Computed values

compound; space group; case; functional; D(E) averaged from about 0.2 eV below to about 0.2 eV above EF [states/eV per atom]; Fermi velocity averaged over the Fermi surface [10⁵ m/s]
Rh₂ZnIn; #123; (110) biaxial strain, ε = -2%; SCAN; 0.295; 6.749